Formula & Symmetry & Method & Result \\
\hline
LiZr3 & P63/mmc & GGA-PBEsol & elastic constant C44 26.27 GPa; Poisson's ratio (Hill average) 0.346; longitudinal speed of sound in a polycrystal 4.368 km/s; transverse speed of sound in a polycrystal 2.120 km/s; elastic Debye temperature 259.4 K \\
Ga$_5$P$_3$AsSb & R3m, no. 160 & GGA-PBEsol & elastic constant C44 38.07 GPa; Poisson's ratio (Hill average) 0.257; Vickers hardness (empirical estimate) 6.240 GPa; longitudinal speed of sound in a polycrystal 5.143 km/s; transverse speed of sound in a polycrystal 2.942 km/s; elastic Debye temperature 346.3 K \\
Ba$_2$GaAl & R3m, no. 160 & HSE06 hybrid DFT & elastic constant C44 2.51 GPa; Poisson's ratio (Hill average) 0.268 \\
MgYPd$_2$ & P4/mmm, no. 123 & PET-OMat-S (machine-learned potential) & elastic constant C44 33.85 GPa; Poisson's ratio (Hill average) 0.348; longitudinal speed of sound in a polycrystal 4.165 km/s; transverse speed of sound in a polycrystal 2.011 km/s; elastic Debye temperature 251.6 K \\
In$_6$ZnGeN$_8$ & P$\bar{4}$2m, no. 111 & PET-OMAD-S (machine-learned potential) & elastic constant C44 80.61 GPa; Poisson's ratio (Hill average) 0.318; longitudinal speed of sound in a polycrystal 5.623 km/s; transverse speed of sound in a polycrystal 2.902 km/s; elastic Debye temperature 397.2 K \\
TaCuGeSi & P4/nmm, no. 129 & SevenNet-l3i5 (machine-learned potential) & elastic constant C44 77.08 GPa; Poisson's ratio (Hill average) 0.337; longitudinal speed of sound in a polycrystal 5.054 km/s; transverse speed of sound in a polycrystal 2.504 km/s; elastic Debye temperature 341.9 K \\
Ti$_5$TaSb$_2$ & P$\bar{4}$m2, no. 115 & PET-OMat-S (machine-learned potential) & elastic constant C44 18.46 GPa; Poisson's ratio (Hill average) 0.369; longitudinal speed of sound in a polycrystal 4.557 km/s; transverse speed of sound in a polycrystal 2.075 km/s; elastic Debye temperature 266.1 K \\
BaCd$_2$AgGe & I4mm, no. 107 & PET-MAD-S 1.6 (machine-learned potential) & elastic constant C44 28.47 GPa; Poisson's ratio (Hill average) 0.290; longitudinal speed of sound in a polycrystal 3.361 km/s; transverse speed of sound in a polycrystal 1.828 km/s; elastic Debye temperature 207.1 K \\